Simulation summary

Compound & Space group & Case & Method & Remark & Smallest-magnitude principal component of the indium-115 hyperfine interaction [MHz] & A(¹¹⁵In) principal value (second largest in magnitude) [MHz] & Principal ¹¹⁵In hyperfine coupling constant of largest magnitude [MHz] \\
\hline
bixbyite In2O3 & Ia-3 & Zn on In's site, charge 0, spin 1/2, on the In site with 6 O at a mean 2.19 Å, about C2 symmetry, nucleus: In with 6 O at 2.12 to 2.42 Å, 2.42 Å from the atom with the most spin, mean of 2 alike & hybrid DFT (HSE06) & a lower, rearranged state exists; the isotropic part lacks core polarization & -157 & -163 & -164 \\